Computed values

DFT-r2SCAN predicts that interstitial Ar (Ar_i) in cubic ordered Mg0.25Zn0.75Se (P-43m) (an ordered alloy) (remark: the guest may have taken a host atom's site) has a distance from the Ar atom to its nearest neighbour, Zn (charge +2) of 2.81 Å.